We ran HSE06 on r2SCAN geometries on an O atom (bonded to 1 In, 1 Ga and 2 Zn at 1.87 to 2.27 Å) in amorphous InGaZnO4 (pristine, quenched model 7) (remark: such values missed their lab check; a learned potential made the glass) and found that its ¹⁷O quadrupolar coupling constant C_Q is 3.32 MHz.